Calculated properties

SevenNet-0 (machine-learned potential) run on Ga6InN8Y (C2/m) finished: lowest optical-branch frequency at the BZ center (negative for an imaginary mode) = -230.0 cm^-1
PET-MAD-S 1.6 (machine-learned potential) run on Mg4N4Ti (P-43m), in the unit cell of Mg4ZrN4 finished: lowest optical-branch frequency at the BZ center (negative for an imaginary mode) = 187.6 cm^-1
PET-OMAD-S (machine-learned potential) run on O2Ti (P3221), under biaxial strain of -1.6% in the (0001) plane finished: lowest optical-branch frequency at the BZ center (negative for an imaginary mode) = 12.47 cm^-1
PET-MAD-S 1.6 (machine-learned potential) run on AuCu (P4/mmm), in the unit cell of CuIn finished: lowest optical-branch frequency at the BZ center (negative for an imaginary mode) = 94.24 cm^-1
PET-OMAD-S (machine-learned potential) run on LaOPZn (P4/nmm), under biaxial strain of +1% in the (100) plane finished: lowest optical-branch frequency at the BZ center (negative for an imaginary mode) = 36.09 cm^-1
optB88-vdW run on TlAlSSe (R3m), +1.5% biaxial strain in the (0001) plane finished: lowest optical-branch frequency at the BZ center (negative for an imaginary mode) = 46.29 cm^-1
MACE-MPA-0 (machine-learned potential) run on WC-type HfS finished: lowest optical-branch frequency at the BZ center (negative for an imaginary mode) = 240.8 cm^-1
r²SCAN run on PdPtSi (F-43m) finished: lowest optical-branch frequency at the BZ center (negative for an imaginary mode) = 178.8 cm^-1